DFT results

Crystal, Space group, Case, Method, Remark, Result
InGaPSb, Cm, "neutral Ga vacancy (next to 3 P and 1 Sb), 36-atom cell, from the pure elements", DFT-PBEsol, -, formation energy 2.86 eV
ScRh6Ga5 intermetallic, C2/m, "Sc_Rh× (next to 7 Ga, 6 Rh and 1 Sc), 36-atom cell, chemical potentials of the pure elements", SevenNet-0 (machine-learned potential), -, formation energy 0.01 eV
Cd2Sn4Zn2O7N, P1, well-separated dopants, r2SCAN+D3(BJ), doubtful: the reference from which the result counts may be unsound, interaction energy of the pair (negative for attraction) 0.015 eV
BaTi5O11, P21/c, -, PBEsol+SOC, -, calculated widest gap near the Fermi level 2.672 eV; calculated gap between filled and empty levels 2.672 eV